When a slab cut parallel to the (112̄0) plane of bismuth (about 9 Å thick, with Sb for the outermost Bi) is calculated with PBEsol, the E_vac − E_F is 4.47 eV. We ran PBE+D3(BJ) on a 2D sheet of trigonal titanium disulfide (P3̄m1) (3 layers) and found that its E_vac − E_F is 5.84 eV. We ran PBEsol on the (010) surface of VMo2GeSi5 (Cm) (6.8 Å film) and found that its E_vac − E_F is 4.26 eV. When a slab cut parallel to the (101̄0) plane of NiFe₂ (about 10 Å thick ({211} on the underlying cubic axes)) is calculated with RPBE, the E_vac − E_F is 3.63 eV.